TASK run on ordered ZrIn0.5Al0.5 (P4/mmm, No. 123), (110)-oriented surface, 8.6 Å film finished: electronic density of states near the Fermi level (within about 0.2 eV) = 0.730 states/eV per atom
r²SCAN run on NiSi3Sr (I4mm, No. 107), (100)-oriented surface, 10.4 Å film finished: electronic density of states near the Fermi level (within about 0.2 eV) = 0.400 states/eV per atom
HISS run on ordered Sc3AsSe0.5S0.5 (Pm, No. 6) finished: calculated Eg = 0.0 eV
PBEsol run on RuRh3Co2 (P3m1), (11-20) surface, 7.9 Å film finished: work function = 4.6 eV
PBEsol run on B2CS3Zr6 (C2/m, No. 12), (100)-oriented surface, 15.0 Å film finished: E_surf = 1.3 J/m2
r2SCAN+rVV10 run on ordered Rb1.5K0.5AgP (Pm, No. 6), Cd replacing Ag (Cd(Ag)), 1 in 8 finished: calculated maximum gap around the Fermi energy = 1.216 eV, calculated highest occupied to lowest unoccupied eigenvalue gap = 0.000 eV
PBEsol run on ScAgSn (P-6m2), (11-20) surface, 7.0 Å film finished: electronic density of states near the Fermi level (within about 0.2 eV) = 0.813 states/eV per atom
EAM (force field) run on Ti3W (Cmcm), (001) surface, 4.4 Å film finished: E_surf = 1.6 J/m2
rigid-ion Morse (force field) run on Li2O (P42/mnm), (001) surface, 4.6 Å film finished: E_surf = 1.1 J/m2
EAM (force field) run on Co2Fe13Pt (P4/mmm, No. 123) finished: incompressibility = 191 GPa
EAM (force field) run on CoCuPt2 (P4/mmm, No. 123) finished: incompressibility = 214 GPa
LDA run on GaNiRuV (I-4m2, No. 119) finished: electronic density of states near the Fermi level (within about 0.2 eV) = 0.897 states/eV per atom, average electron speed at the Fermi level = 1.679 10⁵ m/s
r2SCAN+D3(BJ) run on Nb2Te (P4/nmm, No. 129), neutral Nb-on-Te antisite defect (Nb(Te)), 24-atom cell finished: average outward relaxation of the first-neighbor shell around the defect = -0.049 Å, maximum atomic displacement in the host lattice = 0.068 Å
PBEsol+DMFT run on δ-CuTi (P4/mmm, No. 123) finished: maximum dynamically screened moment of a d shell in the paramagnetic state = 0.364 μB, highest instantaneous on-site magnetic moment of the d electrons = 1.700 μB, ratio of the quasiparticle effective mass to the band mass = 1.314
PBEsol run on Pt5PbSi (P4/mmm), Bi substituting for Si, 1 in 4 finished: ΔE_sub = 3.8 eV
PBEsol run on AsF6In (R-3, No. 148), (11-20)-oriented surface, 11.4 Å film finished: calculated Eg = 3.5 eV
MACE-MPA-0 (machine-learned potential) run on Cd2Zn2S3Se (Cm) finished: elastic-constant Debye temperature TD = 246.1 K
SevenNet-0 (machine-learned potential) run on CdSTe2Zn2 (P3m1, No. 156) finished: incompressibility = 44 GPa
WC run on MgMnPtRh, (110)-cut slab, about 9 Å thick finished: electronic density of states near the Fermi level (within about 0.2 eV) = 0.693 states/eV per atom, spin polarisation near the Fermi level = 32.19 %, max. atomic spin moment ms = 4.060 μB
PBEsol run on SrZnO2 (strontium zinc oxide) (Pna21, No. 33) finished: incompressibility = 89 GPa
HSE06 run on Ca4PoTe3 (Pm-3m, No. 221) finished: elastic-constant Debye temperature TD = 235.0 K
PBEsol+D3(BJ) run on Sn3Si3N8 (Pm) finished: ΔE_mix vs. P63/m Si3N4 and P63/m Sn3N4 = 115.8 meV atom⁻¹
HSE06 run on Hf2TaMoSi2 (Pmc21), (110) surface, 9.7 Å film finished: electronic density of states near the Fermi level (within about 0.2 eV) = 0.409 states/eV per atom
PBEsol run on Ce2Fe2O3S2 (I4/mmm, No. 139) finished: net spin moment = 0.5 Bohr magnetons per atom